First-principles data

GGA-PBEsol predicts that substitutional Zn on the In site (ZnIn) in InLaSc [P4/nmm, no. 129] (1 of 8 replaced) has a density of electronic states g(E) within roughly 0.4 eV on either side of the Fermi level of 1.287 states/eV per atom.